DFT results

formula; space group; theory; result
C11H9N5O8; Cc; r2SCAN+rVV10; "first-neighbor distance r(H–O) 0.98 Å; first-neighbor distance r(H–N) 1.01 Å; first-neighbor distance r(C–H) 1.08 Å; first-neighbor distance r(O–N) 1.23 Å; first-neighbor distance r(C–O) 1.24 Å; first-neighbor distance r(C–N) 1.34 Å"
RhPd4Ag; Fddd; r2SCAN meta-GGA; "first-neighbor distance r(Rh–Pd) 2.74 Å; first-neighbor distance r(Pd–Ag) 2.76 Å"
FeRh2Ir8; C2/m; r2SCAN meta-GGA; "shortest Ir–Ir distance 2.68 Å; first-neighbor distance r(Fe–Ir) 2.69 Å; first-neighbor distance r(Rh–Ir) 2.70 Å"
Sc4CuAu3; R-3m; r2SCAN meta-GGA; "first-neighbor distance r(Sc–Au) 2.80 Å; first-neighbor distance r(Sc–Cu) 2.89 Å"
SrIn6Sn; Cmmm; r2SCAN meta-GGA; "shortest In–In distance 2.99 Å; first-neighbor distance r(In–Sn) 3.09 Å; first-neighbor distance r(Sr–In) 3.36 Å"
Tl5SbSe4; C2/m; r2SCAN+rVV10; "first-neighbor distance r(Sb–Se) 2.86 Å; first-neighbor distance r(Tl–Se) 2.94 Å"
Ac2Ni2Se; R-3m; r2SCAN+rVV10; "shortest Ni–Ni distance 2.41 Å; first-neighbor distance r(Ac–Ni) 3.13 Å; first-neighbor distance r(Ac–Se) 3.22 Å"
CsMnNpCl6; Imma; r2SCAN+U; "first-neighbor distance r(Mn–Cl) 2.42 Å; first-neighbor distance r(Np–Cl) 2.75 Å; first-neighbor distance r(Cs–Cl) 3.43 Å"
SrIn2Ga; Amm2; r2SCAN meta-GGA; "shortest Ga–Ga distance 2.81 Å; first-neighbor distance r(In–Ga) 2.86 Å; shortest In–In distance 2.98 Å; first-neighbor distance r(Sr–In) 3.29 Å; first-neighbor distance r(Sr–Ga) 3.35 Å"
GdCo9Si2; I41/amd; r2SCAN meta-GGA; "shortest Co–Co distance 2.33 Å; first-neighbor distance r(Co–Si) 2.35 Å; first-neighbor distance r(Gd–Co) 3.05 Å"
K3Bi2ScSe6; C2/m; r2SCAN+rVV10; "first-neighbor distance r(Sc–Se) 2.76 Å; first-neighbor distance r(Bi–Se) 2.94 Å; first-neighbor distance r(K–Se) 3.22 Å"
Y3GaAl2; P-3m1; r2SCAN meta-GGA; "first-neighbor distance r(Y–Al) 3.09 Å; first-neighbor distance r(Y–Ga) 3.09 Å"